Simulation summary

MACE-MPA-0 (machine-learned potential) gives a neutral Al vacancy in PtInAl (I-4m2) (under +3.6% of biaxial strain in the (001) plane, 24-atom cell, from the pure elements) a ΔE$_f$ of 1.8 eV. DFT-LDA predicts that an atomically thin sheet of CdI2-type HfS$_2$ (number of layers: 1) has an electron band mass of 0.40 m_e. r²SCAN+D3(BJ) predicts that the (100) facet of monoclinic Ti$_3$MoSi$_2$C$_6$ (C2, #5) (film thickness 4.8 Å) (remark: doubtful: it includes the strain energy of another functional's geometry) has a γ$_{surf}$ of 1.9 J m-2. PBEsol+D3 gives a neutral Li antisite on the Te site in tetragonal KLiTe (P4/nmm, #129) (24-atom supercell at +1.5% (001) epitaxial strain) a computed maximum bandgap in the neighbourhood of the Fermi energy of 0.530 eV and a computed energy of the lowest unoccupied state relative to the highest occupied state of 0.000 eV.